We ran MACE-MPA-0 (machine-learned potential) on Na2AuCoO4 (Amm2) (remark: not the ground state) and found that its Voigt–Reuss–Hill shear modulus is 19.25 GPa, its Young's modulus (Voigt–Reuss–Hill average) is 50.14 GPa, its ν (Hill average) is 0.302, its polycrystalline longitudinal elastic wave velocity vl is 3.642 km/s, its transverse sound velocity vt of the polycrystalline aggregate is 1.939 km/s and its Debye temperature from elastic wave velocities is 262.5 K.

When tetragonal intermetallic Ag3CuZn12 (#123) is calculated with PET-OMat-S (machine-learned potential), the Voigt–Reuss–Hill shear modulus is 12.61 GPa, the Young's modulus (Voigt–Reuss–Hill average) is 35.93 GPa, the elastic tensor component C11 is 86.11 GPa, the elastic tensor component C12 is 77.57 GPa, the elastic tensor component C13 is 74.54 GPa and the elastic tensor component C33 is 90.61 GPa.

When orthorhombic BGaIn2P4 (#25) is calculated with PET-OMAD-S (machine-learned potential), the Voigt–Reuss–Hill shear modulus is 41.64 GPa, the Young's modulus (Voigt–Reuss–Hill average) is 106.8 GPa, the mixing energy relative to Ga3BP4 and In3BP4 in the Pmm2 structure is 29.96 meV/atom, the ν (Hill average) is 0.282, the Vickers hardness (empirical model) is 6.288 GPa and the polycrystalline longitudinal elastic wave velocity vl is 5.524 km/s.

We ran EAM (force field) on tetragonal intermetallic FeCoPd4 (#123) and found that its Voigt–Reuss–Hill shear modulus is 58.40 GPa, its Young's modulus (Voigt–Reuss–Hill average) is 159.0 GPa, its elastic tensor component C11 is 286.5 GPa, its elastic tensor component C12 is 122.5 GPa, its elastic tensor component C13 is 169.9 GPa and its elastic tensor component C33 is 222.4 GPa.

We ran PET-OMat-S (machine-learned potential) on Mn7P4 (P-6m2) and found that its Voigt–Reuss–Hill shear modulus is 89.09 GPa, its Young's modulus (Voigt–Reuss–Hill average) is 224.5 GPa, its elastic tensor component C11 is 285.3 GPa, its elastic tensor component C12 is 106.7 GPa, its elastic tensor component C13 is 107.2 GPa and its elastic tensor component C33 is 207.3 GPa.

When tetragonal intermetallic Ta5Mo4 (#139) is calculated with EAM (force field), the Voigt–Reuss–Hill shear modulus is 85.49 GPa, the Young's modulus (Voigt–Reuss–Hill average) is 227.0 GPa, the elastic tensor component C11 is 313.7 GPa, the elastic tensor component C12 is 172.7 GPa, the elastic tensor component C13 is 173.2 GPa and the elastic tensor component C33 is 307.3 GPa.

We ran SevenNet-0 (machine-learned potential) on orthorhombic HNSr (#63) (remark: doubtful: the cell is unstable against strain in DFT) and found that its Voigt–Reuss–Hill shear modulus is 17.20 GPa, its Young's modulus (Voigt–Reuss–Hill average) is 45.16 GPa, its ν (Hill average) is 0.313, its polycrystalline longitudinal elastic wave velocity vl is 4.147 km/s, its transverse sound velocity vt of the polycrystalline aggregate is 2.165 km/s and its Debye temperature from elastic wave velocities is 289.4 K.

When orthorhombic intermetallic Nb4NiPt3 (#42) is calculated with PET-OMat-S (machine-learned potential), the Voigt–Reuss–Hill shear modulus is 70.36 GPa, the Young's modulus (Voigt–Reuss–Hill average) is 189.5 GPa, the largest normal-mode wavenumber at the simulation cell's Brillouin-zone center is 235.9 cm^-1, the mixing energy relative to NbPt and NbNi in the Pmma structure is 7.579 meV/atom, the ν (Hill average) is 0.346 and the polycrystalline longitudinal elastic wave velocity vl is 4.787 km/s.